{"formula": "α-cristobalite SiO2(101) with 2.4 OSiMe3 and 2.4 OH per nm²", "case": "etch step (*O)Si(CH3)3 + HF(g) + NH3(g) → (*O)SiF(CH3)2 + CH4(g) + NH3(g) (HF replacing CH3, with NH3 as the proton's relay), 1.63 nm² cell", "xc": "RPBE//r2SCAN+rVV10", "remark": "not checked against measurements; a proton is already shared or passed in the adsorbed state", "joint adsorption energy of both molecules prior to reaction, with negative values for bound states [eV]": -0.52}
{"formula": "Ge(110), with one H on each top Ge atom", "case": "etch step (*Ge)(*GeH)2GeF + HF(g) + H2O(g) → (*GeH)2GeF2 + *GeH + H2O(g) (HF breaking the Ge-Ge back bond, with H2O as the proton's relay), 1.36 nm² cell", "xc": "r2SCAN+rVV10", "remark": "not checked against measurements", "simultaneous adsorption energy of both reactant molecules (below zero when bound) [eV]": -0.95, "ΔE (separated reactants → separated products) [eV]": -0.05, "reaction energy from separated reactants to adsorbed products [eV]": -0.17, "energy required to desorb the volatile reaction product [eV]": 0.12}
{"formula": "Si0.5Ge0.5(100)-(2×1), with one H on each dimer atom", "case": "etch step (*Ge)(*Si)GeF2 + HF(g) + H2O(g) → (*Ge)GeF3 + *SiH + H2O(g) (HF breaking the Ge-Si back bond, with H2O as the proton's relay; once the site has reacted with 1 HF), at the Ge that starts bonded to F at 1.75, F at 1.77, Si at 2.39 and Ge at 2.43 Å, whose 2.39 Å bond breaks, 1.22 nm² cell", "xc": "RPBE//r2SCAN+rVV10", "remark": "not checked against measurements; one random arrangement of the alloy", "simultaneous adsorption energy of both reactant molecules (below zero when bound) [eV]": -0.30, "ΔE (separated reactants → separated products) [eV]": 0.08, "reaction energy from separated reactants to adsorbed products [eV]": 0.23, "energy required to desorb the volatile reaction product [eV]": -0.15}
{"formula": "β-Si3N4(10-10) with 4.5 × 10¹⁴ NH2/cm² and 4.5 × 10¹⁴ NH/cm²", "case": "etch step (*N)2SiF2 + HF(g) + H2O(g) → (*N)SiF3 + *NH + H2O(g) (HF breaking the Si-N back bond, with H2O as the proton's relay; once the site has reacted with 1 HF), periodic slab with a lateral area of 1.32 nm²", "xc": "HSE06-D3(BJ)//r2SCAN+rVV10 with a ωB97M-V cluster correction", "remark": "not checked against measurements", "simultaneous adsorption energy of both reactant molecules (below zero when bound) [eV]": -1.34, "ΔE (separated reactants → separated products) [eV]": -1.07, "reaction energy from separated reactants to adsorbed products [eV]": -1.64, "energy required to desorb the volatile reaction product [eV]": 0.57}
{"formula": "AlN(10-10) facet whose top Al atoms each carry one OH and whose top N atoms each carry one H", "case": "etch step *Al + *OH + HF(g) + H2O(g) → *Al-F + H2O(g) + H2O(g) (HF turning OH into H2O, with H2O as the proton's relay), periodic slab with a lateral area of 0.93 nm²", "xc": "r2SCAN+rVV10", "remark": "not checked against measurements; the surface is metastable, as it has a lower form", "simultaneous adsorption energy of both reactant molecules (below zero when bound) [eV]": -1.30, "ΔE (separated reactants → separated products) [eV]": -0.43, "ΔEr for the most favorable site identified (isolated reactants → isolated products) [eV]": -0.43, "reaction energy from separated reactants to adsorbed products [eV]": -1.49, "desorption energy E_des of both gas-phase products [eV]": 1.06}
{"formula": "a-Si2N2O (1.7 NH2 nm⁻², 3.4 OH nm⁻², 3.4 NH nm⁻²)", "case": "etch step (*N)(*O)2Si(OH) + H2O(g) + H2O(g) → (*O)2Si(OH)2 + *NH + H2O(g) (H2O breaking the Si-N back bond, with a second H2O as the proton's relay), Si site with initial Si-O bond lengths of 1.62, 1.63 and 1.63 Å and Si-N of 1.71 Å, cleavage of the 1.71 Å bond, 1.18 nm² surface cell", "xc": "r2SCAN+rVV10", "remark": "not checked against measurements; one patch of a glass that a learned potential made; one site of one small amorphous model; the surface is metastable, as it has a lower form", "simultaneous adsorption energy of both reactant molecules (below zero when bound) [eV]": -1.61, "ΔEr for the most favorable site identified (isolated reactants → isolated products) [eV]": -0.48}
{"formula": "H-terminated 4H-SiC(000-1) (one H per surface C atom)", "case": "etch step (*Si)3CH + HF(g) + HF(g) → (*Si)3CF + HF(g) + H2(g) (HF replacing H, with a second HF as the proton's relay), periodic slab with a lateral area of 0.98 nm²", "xc": "RPBE//r2SCAN+rVV10", "remark": "not checked against measurements; on the hexagonally stacked one of this polytype's two terraces", "simultaneous adsorption energy of both reactant molecules (below zero when bound) [eV]": -0.11, "ΔE (separated reactants → separated products) [eV]": 1.44}
{"formula": "GaN(0001):Cl (3 Cl per 4 top Ga)", "case": "etch step *GaCl2 + *N + HF(g) + H2O(g) → *GaCl2-F + *N-H + H2O(g), where F is shared with Ga (HF splitting its H-F bond over GaCl2 and N, with H2O as the proton's relay), lateral cell area of 1.05 nm²", "xc": "RPBE//r2SCAN+rVV10", "remark": "not checked against measurements; other bonds change too; the polar slab has an unscreened field", "joint adsorption energy of both molecules prior to reaction, with negative values for bound states [eV]": -0.09}